DFT results

HSE06-D3(BJ)//r2SCAN+rVV10 run on otherwise H-covered Si(001)-2×1, reaction Si(SiH3)4(g) → Si(SiH3)3* + SiH3* (dissociative adsorption) at neighbouring atoms of two dimers in one row (bare Si and bare Si), 2.36 nm² cell (remark: r2SCAN+rVV10 missed its lab check on barriers; a lower path may exist) finished: surface reaction barrier from the adsorbed reactant, E_act = 0.52 eV, energy of the transition state above the separated reactants = -0.42 eV, reverse activation barrier Ea(rev) = 2.83 eV, max(Ej − Ei) over all states i and later states j of the reaction path = 0.52 eV
HSE06-D3(BJ)//r2SCAN+rVV10 with a ωB97M-V cluster correction run on (101)-oriented alpha-cristobalite SiO2 with a silanol number of 4.9 OH/nm2 (all single silanols), reaction Ge-O-H* + InMe3 → Ge-O-InMe2* + CH4 (next cycle's ligand exchange; following O-H* + GeCl4 → O-GeCl3* + HCl and then O-GeCl3* + H2O → O-GeCl2(OH)* + HCl and then O-GeCl2(OH)* + H2O → O-GeCl(OH)2* + HCl and then O-GeCl(OH)2* + H2O → O-Ge(OH)3* + HCl; the grafted Ge is bonded to one O of the surface), A_cell = 1.63 nm² (remark: r2SCAN+rVV10 missed its lab check on barriers) finished: E(TS) − E(adsorbed reactants) = 0.83 eV, ΔETS (vs. separated reactants) = -0.12 eV, reverse barrier from the adsorbed products = 1.62 eV, overall Ea (max. rise from any state to a later state, incl. desorption) = 0.83 eV
r2SCAN+rVV10 run on Ge(111) whose top-layer Ge atoms each carry one Br, etch step (*Ge)2GeBr2 + H2O(g) → (*Ge)GeBr2(OH) + *GeH (H2O breaking the Ge-Ge back bond; once the site has reacted with 1 Br2), 1.25 nm² slab cell (remark: this method missed its lab check on barriers; a barrierless path may exist; a higher saddle may lie on the way; an adsorbed atom starts beneath the surface; includes the strain of a crowded layer; other bonds change too; the saddle covers only a later part of the step) finished: activation barrier from the start of the path = 0.73 eV, ΔETS (relative to the separated reactants) = -1.44 eV
RPBE//r2SCAN+rVV10 run on β-phase Si3N4 (0001) surface functionalized with NH2 at 6.0 groups/nm² and NH at 6.0 groups/nm², etch step (*N)SiF3 + HCl(g) + NH3(g) → *NH + NH3(g) + SiClF3(g) (HCl breaking the last Si-N back bond, with NH3 as the proton's relay; once the site has reacted with 2 HF), A_cell = 1.50 nm² (remark: r2SCAN+rVV10 missed its lab check on barriers; a higher saddle may lie on the way; a proton is already shared or passed in the adsorbed state) finished: E(TS) − E(adsorbed reactants) = 1.36 eV, overall Ea (max. rise from any state to a later one, incl. desorption) = 1.36 eV